{"formula": "Ba2TiGeO6", "sg": "Fm-3m", "case": "(311) surface", "xc": "r2SCAN", "surface energy σ [J m⁻²]": 0.85}
{"formula": "Cd2Zn2(SH)S3Br", "sg": "P21/m", "xc": "HSE06", "theoretical lowest direct bandgap [eV]": 2.87, "theoretical Eg^SOC [eV]": 2.85}
{"formula": "(011)-oriented Mo2P surface", "sg": "Pnma, orthorhombic", "xc": "r2SCAN", "surface energy σ [J m⁻²]": 2.14}
{"formula": "SrLa3Al2Ir2O12", "sg": "R-3, rhombohedral", "xc": "r2SCAN", "largest atom-resolved magnetic moment [μB]": 0.24, "Js [T]": 0.05, "abs((N_↑ − N_↓)/(N_↑ + N_↓)) at EF [%]": 83, "ferromagnetic stabilization energy relative to the lowest competing magnetic order [meV per magnetic atom]": 8}